First-principles data

| formula | symmetry | case | functional | remark | result |
|---|---|---|---|---|---|
| monoclinic HfO2 | P21/c | Tc on Hf's site, net spin 0 μB at charge +3 and 1 μB at charge +2 | HISS + one-dimensional multiphonon theory with HSE06 coupling | the host also self-traps holes; the repulsion is overstated; depends on where the coupling is taken; such values missed their lab check badly, and real capture can be far faster | hole capture cross section by direct multiphonon emission at 300 K for the defect in charge state +2 1.1e-23 cm² |
| wurtzite GaN | - | Oᵢ center, total magnetization (μB): 1 for q = -1, 0 for q = -2, metastable minimum for q = -1 | HSE06 + one-dimensional multiphonon theory | one charge is never the lowest (negative U); the carrier changes its orbital on the way; depends on where the coupling is taken; such values missed their lab check badly, and real capture can be far faster | electron capture cross-section σ_n at 300 K via direct multiphonon emission, defect charge q = -1 before capture 1.3e-18 cm²; electron capture cross-section σ_n at 150 K via direct multiphonon emission, defect charge q = -1 before capture 3.7e-19 cm²; electron capture cross-section σ_n at 450 K via direct multiphonon emission, defect charge q = -1 before capture 2.2e-18 cm²; nonradiative electron capture coefficient at 300 K, direct multiphonon emission, for a center initially in charge state -1 3.4e-11 cm³/s; apparent activation energy for thermally activated electron capture, from σ_n(T) near 300 K, capture at charge -1 0.04 eV |
| Si-I | - | S_Si–Niᵢ, total spin moment of 0 μB in the +2 charge state and 1 μB in the +1 charge state | HSE06 + one-dimensional multiphonon theory | other routes probably dominate; such values missed their lab check badly, and real capture can be far faster | hole capture cross section by direct multiphonon emission at 300 K for the defect in charge state +1 5.1e-19 cm²; hole capture cross section by direct multiphonon emission at 150 K for the defect in charge state +1 6.8e-21 cm²; hole capture cross section by direct multiphonon emission at 450 K for the defect in charge state +1 4.5e-18 cm²; C_p (300 K, direct multiphonon capture, defect charge q = +1 before capture) 8e-12 cm³/s; activation energy of the hole capture cross section near 300 K for charge state +1 0.15 eV |
| β-Si₃N₄ | - | Pb_Si center, total spin moment of 0 μB in the 0 charge state and 1 μB in the -1 charge state | HSE06 + one-dimensional multiphonon theory | one charge is never the lowest (negative U); such values missed their lab check badly, and real capture can be far faster | electron capture cross-section σ_n at 300 K via direct multiphonon emission, defect charge q = 0 before capture 5.7e-18 cm²; electron capture cross-section σ_n at 150 K via direct multiphonon emission, defect charge q = 0 before capture 5.5e-18 cm²; electron capture cross-section σ_n at 450 K via direct multiphonon emission, defect charge q = 0 before capture 7.4e-18 cm²; nonradiative electron capture coefficient at 300 K, direct multiphonon emission, for a center initially in charge state 0 7.9e-11 cm³/s; apparent activation energy for thermally activated electron capture, from σ_n(T) near 300 K, capture at charge 0 0.01 eV |
| 4H-SiC | - | V_C center, at a cubic (k) C lattice site, total spin moment 0 μB in the 0 charge state and 1 μB in the -1 charge state | r2SCAN + one-dimensional multiphonon theory with HSE06 coupling | a lower electronic state was found; one charge is never the lowest (negative U); the carrier changes its orbital on the way; from an extrapolated curve; such values missed their lab check badly, and real capture can be far faster | electron capture cross-section σ_n at 300 K via direct multiphonon emission, defect charge q = 0 before capture 5.9e-17 cm² |
| sinoite (Si₂N₂O) | - | V_Si center, total magnetization (μB): 0 for q = -2, 1 for q = -3, metastable minimum for q = -3 | HSE06 + one-dimensional multiphonon theory | a lower electronic state was found; the carrier changes its orbital on the way; one vibration describes it poorly; from an extrapolated curve; the repulsion is overstated; depends on where the coupling is taken; such values missed their lab check badly, and real capture can be far faster | electron capture cross-section σ_n at 300 K via direct multiphonon emission, defect charge q = -2 before capture 1.1e-23 cm²; electron capture cross-section σ_n at 450 K via direct multiphonon emission, defect charge q = -2 before capture 1.3e-22 cm²; nonradiative electron capture coefficient at 300 K, direct multiphonon emission, for a center initially in charge state -2 1.8e-16 cm³/s; apparent activation energy for thermally activated electron capture, from σ_n(T) near 300 K, capture at charge -2 0.17 eV |
| InGaZnO4 | P2/m | Zn on Ga's site, with its cations ordered, net spin 1 μB at charge 0 and 0 μB at charge -1 | HISS + one-dimensional multiphonon theory with HSE06 coupling | from an extrapolated curve; other routes probably dominate; such values missed their lab check badly, and real capture can be far faster | hole capture cross section by direct multiphonon emission at 300 K for the defect in charge state -1 2.3e-15 cm² |
| α-quartz SiO2 | P3221 | Cd on Si's site, net spin 1 μB at charge +1 and 0 μB at charge 0 | HISS + one-dimensional multiphonon theory with HSE06 coupling | it has rearranged away from the named sites; the same atoms are lower as another defect; from an extrapolated curve; other routes probably dominate; such values missed their lab check badly, and real capture can be far faster | hole capture cross section by direct multiphonon emission at 300 K for the defect in charge state 0 3.3e-16 cm² |